DFT results

* ZrS2 (space group R-3m), -2% biaxial strain in the (0001) plane: r2SCAN+D3(BJ) lattice constant a 3.599 Å, c 35.74 Å, theoretical density 3.860 g cm⁻³, average nearest-neighbor distance 2.547 Å, shortest Zr nearest-neighbour distance 2.547 Å, maximum distance from Zr to its first-shell neighbors 2.547 Å; vs lab value: unstrained ZrS2 (hexagonal, P-3m1): density 3.82 g/cm³ (theoretical density)